Calculated properties

crystal; space group; system; method; work function φ [eV]
monoclinic Sc2Zr3N4; C2/m; (40-1) facet; r²SCAN; 2.65